formula; case; method; remark; result
bare (110) face of tungsten; "MoF6 adsorbed on a full inhibitor layer of butanal (bound by butanal → C4H7O* + ½ H2; 4.0 per nm²), 1.48 nm² cell"; transition-state theory on r2SCAN+rVV10; "not checked against measurements; the adsorbed precursor is ionized, so this holds only at about one per cell; with estimated vibrations"; "Arrhenius activation energy of molecular desorption (400 °C) 1.02 eV; log10 of the prefactor of molecular desorption in s⁻¹ (400 °C) 15.3; log10 of the rate constant of molecular desorption in s⁻¹ (250 °C) 5.4; log10 of the rate constant of molecular desorption in s⁻¹ (400 °C) 7.7; log10 of the rate constant of molecular desorption in s⁻¹ (550 °C) 9.0"
OH-terminated α-cristobalite SiO2(101) (single silanols, 4.9 OH/nm²); "reaction O-H* + MoCl5 → O-MoCl4* + HCl at a full inhibitor layer of (dimethylamino)trimethylsilane (bound by SiMe3(NMe2) + H* → SiC3H9* + C2H7N; 2.5 per nm²), less one molecule per cell,, 1.63 nm² cell"; HSE06-D3(BJ)//r2SCAN+rVV10; not checked against measurements; "reaction energy (from the separated reactants to the adsorbed products) -0.61 eV; reaction energy (from the separated reactants to the separated products) -0.66 eV"
bare (110) face of copper; "reaction Ru(tmm)(CO)3 → Ru(CO)3* + tmm* (Ru(tmm)(CO)3 = tricarbonyl(trimethylenemethane)ruthenium) at a full inhibitor layer of (dimethylamino)trimethylsilane (bound by SiMe3(NMe2) → SiC5H14N* + ½ H2; 1.9 per nm²), less one molecule per cell,, 1.08 nm² cell, gas at 10 Pa"; transition-state theory on optB88-vdW//r2SCAN+rVV10; "not checked against measurements; from a constrained structure, not a true saddle; with estimated vibrations"; "Arrhenius activation energy of the reaction from the adsorbed state (250 °C) 0.83 eV; log10 of the rate constant of the reaction from the adsorbed state in s⁻¹ (250 °C) 5.1; log10 of the reverse rate constant in s⁻¹ (250 °C) 2.1; log10 of the forward rate per site in s⁻¹, ignoring the reverse reaction (250 °C) 4.1"
disordered RuO2 layer on Ru(0001), with 3.8 OH per nm² (a model of ruthenium's native oxide); "tetrakis(dimethylamido)hafnium adsorbed on a full inhibitor layer of butanethiol (bound by BuSH + OH* → C4H9S* + H2O; 3.8 per nm²), 1.57 nm² cell"; optB88-vdW//r2SCAN+rVV10; "not checked against measurements; includes a rearrangement of the surface; its electronic state is in doubt; one patch of a glass that a learned potential made"; molecular adsorption energy (negative if bound) -1.14 eV
bare NiAl(110); "reaction MoO2Cl2 → MoOCl2* + O* at a full inhibitor layer of butanethiol (bound by BuSH → C4H9S* + ½ H2; 6.5 per nm²), 0.92 nm² cell, gas at 10 Pa"; transition-state theory on r2SCAN+rVV10; "not checked against measurements; from a constrained structure, not a true saddle; includes a rearrangement of the surface; the inhibitors move aside, over an unknown barrier; the top may be a constrained point on the way into the layer; with estimated vibrations"; "log10 of the prefactor of the reaction from the adsorbed state in s⁻¹ (400 °C) 12.2; log10 of the rate constant of the reaction from the adsorbed state in s⁻¹ (400 °C) 0.6"
bare TiN(100); "Mo(CO)6 adsorbed on a full inhibitor layer of octylphosphonic acid (bound by OctPO3H2 → PC8H18O3* + ½ H2; 5.0 per nm²), 1.78 nm² cell, gas at 10 Pa"; transition-state theory on r2SCAN+rVV10; "not checked against measurements; with estimated vibrations"; log10 of the equilibrium fractional coverage by the intact molecule, ignoring reactions (250 °C) -8.1
β-Si3N4(0001) with 6.0 OH and 6.0 NH per nm², carrying the product of O-H* + Mo(C6H6)2 → O-Mo(C6H6)(C6H6·H)*; reaction Mo(C6H6)(C6H6·H)* + H2 → MoH(C6H6)(C6H6·H)* + H* (with that H on an atom that held the fragment), 1.50 nm² cell; ωB97M-V//r2SCAN+rVV10; "not checked against measurements; a higher saddle may lie on the way; a lower path may exist; the slab has a lower form"; transition-state energy (relative to the separated reactants) 0.98 eV
clean c-TaN(100), distorted; MoOF4 adsorbed, 1.54 nm² cell; r2SCAN+rVV10; "a structure isn't fully relaxed; the ideal slab's distortion is peculiar to this cell"; "shortest distance from the molecule's O to the surface's Ta 1.90 Å; shortest distance from the molecule's F to the surface's Ta 2.04 Å; shortest distance from the molecule's Mo to the surface's N 2.14 Å; elongation of the molecule's most stretched Mo-F bond on adsorption 20 %; net Bader charge of the adsorbed molecule -1.96 e"
ZnO(0001) (wurtzite, hydroxylated, bridging OH 5.6/nm²); "tetrakis(dimethylamido)hafnium adsorbed on a full inhibitor layer of (dimethylamino)trimethylsilane (bound by SiMe3(NMe2) + H* → SiC3H9* + C2H7N; 2.8 per nm²), less one molecule per cell,, 1.44 nm² cell"; transition-state theory on r2SCAN+rVV10; "not checked against measurements; the polar slab has an unscreened field; with estimated vibrations"; "Arrhenius activation energy of molecular desorption (250 °C) 1.91 eV; log10 of the prefactor of molecular desorption in s⁻¹ (250 °C) 24.5; log10 of the rate constant of molecular desorption in s⁻¹ (150 °C) 1.8; log10 of the rate constant of molecular desorption in s⁻¹ (250 °C) 6.2; log10 of the rate constant of molecular desorption in s⁻¹ (350 °C) 9.1"
bare (10-10) face of ruthenium; "bis(ethylcyclopentadienyl)ruthenium adsorbed on a full inhibitor layer of aniline (bound by aniline → C6H6N* + ½ H2; 3.3 per nm²), 0.92 nm² cell, gas at 10 Pa"; transition-state theory on rev-vdW-DF2//r2SCAN+rVV10; "not checked against measurements; crowded by its periodic images; its electronic state is in doubt; r2SCAN+rVV10's magnetism here may be an artefact; with estimated vibrations"; log10 of the equilibrium fractional coverage by the intact molecule, ignoring reactions (250 °C) -6.4
bare (110) face of molybdenum; "reaction Ru(tmm)(CO)3 → Ru(tmm)(CO)3* (between the inhibitors; Ru(tmm)(CO)3 = tricarbonyl(trimethylenemethane)ruthenium) at a full inhibitor layer of (dimethylamino)trimethylsilane (bound by SiMe3(NMe2) → SiC5H14N* + ½ H2; 2.0 per nm²), 1.54 nm² cell, gas at 10 Pa"; transition-state theory on optB88-vdW//r2SCAN+rVV10; "not checked against measurements; from a constrained structure, not a true saddle; its electronic state is in doubt; the inhibitors move aside, over an unknown barrier; the top may be a constrained point on the way into the layer; with estimated vibrations"; "Arrhenius activation energy of the reaction from the adsorbed state (250 °C) 0.39 eV; log10 of the rate constant of the reaction from the adsorbed state in s⁻¹ (250 °C) 7.3"
bare (0001) face of cobalt; "reaction CoCp2 → C10H9Co* + H* (by C-H scission; CoCp2 = bis(cyclopentadienyl)cobalt) at a full inhibitor layer of acetic acid (bound by AcOH → C2H3O2* + ½ H2; 6.8 per nm²), less one molecule per cell,, 1.47 nm² cell, gas at 10 Pa"; transition-state theory on r2SCAN+rVV10; "not checked against measurements; assumes that the H is carried off; its electronic state is in doubt; the inhibitors move aside, over an unknown barrier; with estimated vibrations"; "log10 of the net rate per site in s⁻¹, ignoring competing reactions (150 °C) -9.5; log10 of the net rate per site in s⁻¹, ignoring competing reactions (250 °C) -7.9; log10 of the net rate per site in s⁻¹, ignoring competing reactions (350 °C) -6.9"